| Formula | Space group | Method | Remark | Calculated semilocal surface band gap [eV] |
|---|---|---|---|---|
| GeH₈O₁₆Si₃Sr₄ | #1 | a search for surface states (r2SCAN) | may differ on a face or cut of like energy | 4.66 |
| Ga₃PSe₃ | #20 | a search for surface states (r2SCAN+rVV10) | - | 1.62 |
| RaAgAuGeS4 | C2 | a search for surface states (r2SCAN) | - | 1.22 |